Calculated properties

formula & case & method & remark & result \\
\hline
the aqueous cleavage of the Si-Ge bond of Si(GeH3)2(OH)-GeH3 (a cluster model of SiGe) by water (helped by NH3) & 3 further explicit waters, etchant at 1 mol/L, an alternative to the lowest path found, associative path & r2SCAN-D4/SMD//B3LYP-D4 & this method missed its lab check; ωB97M-V's barriers for Ge and SiGe are far above those from measured etch rates & Gibbs energy barrier at 25 °C (largest rise from the reactants or any minimum reached first) 50.5 kJ/mol \\
aqueous-phase Sc–O bond scission by HF + H3O⁺ in the Sc2O3 model cluster Sc(OH)F(H2O)-OSc(OH)2(H2O) & 3 extra explicit H2O, [preassociated etchant] = 1 M, via initial coordination of the entering group to the metal & r2SCAN-D4/SMD//B3LYP-D4 & this method missed its lab check; another path, with a much lower barrier, may be taken instead; the metal has fewer neighbors than in many solids, so may react far more easily than its film; the metal may hold too few waters; ωB97M-V's barriers on metals are below measured ones; forms with a further bridge, which can be much lower, were left out & Gibbs energy barrier at 25 °C (largest rise from the reactants or any minimum reached first) 40.5 kJ/mol; log10 of the Eyring rate per bond in s⁻¹ (25 °C, 1 mol/L of preassociated etchant) 5.7 \\
Sc–N bond cleavage in Sc(OH)F(H2O)-NHSc(OH)2(H2O) (a cluster model of ScN) by HCl in aqueous solution & 3 extra explicit H2O, [preassociated etchant] = 1 M, via initial coordination of the entering group to the metal & ωB97M-V/SMD//B3LYP-D4 & this method missed its lab check; the metal has fewer neighbors than in many solids, so may react far more easily than its film; the metal may hold too few waters; ωB97M-V's barriers on metals are below measured ones; forms with a further bridge, which can be much lower, were left out & Gibbs energy barrier at 25 °C (largest rise from the reactants or any minimum reached first) 54.3 kJ/mol; log10 of the Eyring rate per bond in s⁻¹ (25 °C, 1 mol/L of preassociated etchant) 3.3 \\
the aqueous cleavage of the Si-C bond of Si(OH)3-CH2Si(OH)3 (a cluster model of SiC or SiCO) by acid hydrolysis with H3O⁺ & 3 further explicit waters, etchant at 1 mol/L, dissociative path & LC-ωPBE-D3(BJ)/SMD//B3LYP-D4 & this method missed its lab check; probably too high, as the hydronium must stay beside the bond & Gibbs energy barrier at 25 °C (largest rise from the reactants or any minimum reached first) 166.1 kJ/mol; log10 of the Eyring rate per bond in s⁻¹ (25 °C, 1 mol/L of etchant) -16.3 \\